formula; symmetry; case; functional; remark; result
CdP2; I4122; -; r2SCAN+rVV10; -; r2SCAN-BTE phonon thermal conductivity at 300 K, maximised over all directions 7.60 W/m-K
BYF; #12; -; DFT (r2SCAN); -; r2SCAN-BTE phonon thermal conductivity at 300 K, maximised over all directions 3.39 W/m-K
dolomite-type barium titanium borate; -; -; DFT (r2SCAN); -; r2SCAN-BTE phonon thermal conductivity at 300 K, maximised over all directions 3.39 W/m-K
As3 In5 S3; #25; -; DFT (r2SCAN); -; "r2SCAN-BTE phonon thermal conductivity at 300 K, maximised over all directions 7.42 W/m-K; increase in κL from natural abundance to isotopically pure at 300 K in r2SCAN 0.21 %"
orthorhombic lanthanum gallate; #62; -; DFT (r2SCAN); -; r2SCAN-BTE phonon thermal conductivity at 300 K, maximised over all directions 5.27 W/m-K
In1 O1 Sc2; #194; temperature: 300; DFT (r2SCAN); "without scattering by electrons; metallic, and in good metals electrons carry most of the heat; the lattice part leaves out scattering by electrons, so may be too high"; "r2SCAN-BTE phonon thermal conductivity at 300 K, maximised over all directions 11.58 W/m-K; mean κ_lat at 300 K with no phonon–isotope scattering (r2SCAN phonon BTE) 10.23 W/m-K; phononic thermal conductivity κph parallel to the crystallographic a axis at 300 K from the BTE at the r2SCAN level 11.58 W/m-K; lattice contribution to the thermal conductivity along b at 300 K (Boltzmann transport, r2SCAN meta-GGA) 11.58 W/m-K; c-axis lattice thermal conductivity at 300 K from the Boltzmann transport equation with r2SCAN 7.46 W/m-K"
wurtz-stannite Cu2CdSiS4; -; -; DFT (r2SCAN); -; r2SCAN-BTE phonon thermal conductivity at 300 K, maximised over all directions 4.34 W/m-K
TiGeO4; Cmmm; -; DFT (r2SCAN); -; r2SCAN-BTE phonon thermal conductivity at 300 K, maximised over all directions 27.53 W/m-K
chalcopyrite zinc germanium arsenide; -; -; DFT (r2SCAN); -; r2SCAN-BTE phonon thermal conductivity at 300 K, maximised over all directions 20.18 W/m-K
ordered MgGe0.5Si0.5N2; #31; -; DFT (r2SCAN); -; r2SCAN-BTE phonon thermal conductivity at 300 K, maximised over all directions 75.03 W/m-K
Cu2BeGeTe4; I-4; -; r2SCAN+rVV10; -; r2SCAN-BTE phonon thermal conductivity at 300 K, maximised over all directions 12.97 W/m-K
B1 P2 Rb3; #15; -; DFT (r2SCAN); -; r2SCAN-BTE phonon thermal conductivity at 300 K, maximised over all directions 0.77 W/m-K